Computed values

| Crystal | System | Functional | Remark | Mean ICOHP of the intact back bonds to Mo before the modification (surface Mo bonded to 1 N of the added atoms) [eV] | Mean ICOHP of the intact back bonds to Mo after the modification (surface Mo bonded to 1 N of the added atoms) [eV] |
|---|---|---|---|---|---|
| N/Mo(100) with 10.1 N atoms nm⁻² adsorbed on the originally clean surface | periodic surface cell, 0.79 nm² in area | r2SCAN+rVV10 | a rebuilt layer, which a real surface needn't reach; from a provisional projection; r2SCAN+rVV10's magnetism here may be an artefact | -2.10 | -1.70 |